With DFT (PBEsol), we obtain for the Cl adatom on the (0001) surface of ruthenium metal (space group P6₃/mmc) (unreconstructed vicinal (01-19) surface, close-packed A-type step (square microfacet), alternating A and B steps, average terrace width 10.5 Å, one Cl per 8.1 Å of step length) (remark: not checked against measurements) a step binding energy (most stable step site vs. most stable terrace site, positive if the step is favored) of 0.25 eV, a change in step line energy upon Cl segregation from the terrace to the step edge of -31 meV/Å, a log10 of the step-to-terrace site occupancy ratio (most stable site of each, dilute Boltzmann estimate at 25 °C) of 4.2, a log10 of the step-to-terrace site occupancy ratio (most stable site of each, dilute Boltzmann estimate at 200 °C) of 2.6 and a log10 of the step-to-terrace site occupancy ratio (most stable site of each, dilute Boltzmann estimate at 400 °C) of 1.8.